1. AgHgPSe4 (space group Pc): r²SCAN+D3(BJ)-ATM calculated band gap 1.27 eV
2. K2ThBr6 (space group P-31m), +1% uniaxial strain along [11-20]: r²SCAN+rVV10+SOC volume 39.5 Å³/atom
3. tetragonal GaAlTe₅ (space group I4̄): PBEsol+D3(BJ)-ATM hole mass (harmonic mean over directions) 0.253 m_e, shear modulus (Hill average) 25.34 GPa, Young's modulus (Hill average) 60.31 GPa, highest zone-centre vibration of the computed cell 319.8 cm⁻¹, energy of mixing from Ga2Te5 and Al2Te5 in the I4/m structure 0.985 meV/atom, Poisson's ratio (Hill average) 0.190
4. cubic MoSi (space group P2₁3): r2SCAN density 7.186 g/cm³, mean distance to the nearest neighbour 2.428 Å, lattice constant a 4.858 Å, mean distance from the Mo site to its 13 nearest neighbours 2.780 Å
5. rhombohedral GaYH₆ (space group R3̄m): r2SCAN volume 8.5 Å³/atom
6. orthorhombic Mo₃TiB₄ (space group Pmm2): PET-OMAD-S (machine-learned potential) volume 10.1 Å³/atom
7. monoclinic SnZn₂Se₃S (space group Cm): SG4 hole mass (harmonic mean over directions) 0.289 m_e, energy of mixing from Zn2SnSe4 and Zn2SnS4 in the I-42m structure 2.672 meV/atom
8. TiCoCuSn (space group F-43m): PBEsol shear modulus (Hill average) 35.86 GPa, Young's modulus (Hill average) 100.4 GPa, elastic constant C11 185.2 GPa, elastic constant C12 157.8 GPa, elastic constant C44 66.68 GPa, Poisson's ratio (Hill average) 0.400
9. trigonal Sc₂O₂Se (space group P3̄m1), uniaxially strained by -1% along [0001]: r2SCAN energy relative to the unstrained cell 0.939 meV/atom, uniaxial stress, positive in tension -1.959 GPa
10. Sr3Sc2O6 (space group I4/mmm): r2SCAN lattice constant a 4.057 Å, lattice constant c 20.07 Å, density 4.513 g/cm³, mean distance to the nearest neighbour 2.137 Å, shortest distance from Sr to its first shell of neighbours 2.412 Å, longest distance from Sr to its first shell of neighbours 2.619 Å
11. tetragonal V₂TaTiGe₂ (space group P4mm): SevenNet-0 (machine-learned potential) volume 15.3 Å³/atom
12. orthorhombic CoMo (space group Pmma): HSE06 (remark: without LO-TO splitting) highest zone-center phonon frequency 264 cm-1
13. trigonal Al₂Fe₃Si (space group P3̄m1): PBEsol volume 11.0 Å³/atom
14. monoclinic Sc₂Cu₂SO₃ (space group Cm): HSE06 calculated band gap 2.55 eV
15. K2NiF4-type strontium orthotitanate, +1.2% shear deformation between [110] and [001]: r2SCAN energy relative to the unstrained cell 0.445 meV/atom, shear stress 0.875 GPa
16. tetragonal In₄AsPSb₂ (space group I4̄), uniaxially strained by -1% along [001]: Hartree-Fock energy relative to the unstrained cell 0.627 meV/atom, uniaxial stress, positive in tension -0.607 GPa